- triclinic GePb2SiC3Sn [No. 1]: LDA (remark: doubtful: it includes the strain energy of another functional's geometry) formation energy referenced to the Cm phases of GeSi3C3Sn and GePb3C3Sn -4.807 meV/atom